Calculations on a neutral Sb atom on Si's site in Br-covered Si(001)-2×1 (2.36 nm² cell) with r2SCAN+rVV10 yield a mean bond length ⟨d(Sb–host)⟩ for Sb at a site in the 6th atomic layer of 2.56 angstrom, a mean Sb–host bond length in the ninth atomic layer of 2.55 angstrom and a mean Sb–host bond length at a top-layer site stripped of its Br of 2.63 angstrom.

With r2SCAN+rVV10, we obtain for a neutral Sb atom on N's site in clean AlN(11-20) (1.07 nm² cell) a mean length of the Sb atom's bonds to the host (in the fifth atomic layer) of 2.52 Å.